Simulation summary

- Ge2Bi2S2Te3 (R3m), +1.6% biaxial strain in the (0001) plane: HSE06 computed band gap 0.85 eV
- Ga5N2P2As (Imm2): MACE-MPA-0 (machine-learned potential) (remark: without LO-TO splitting) highest zone-center phonon frequency 412 cm-1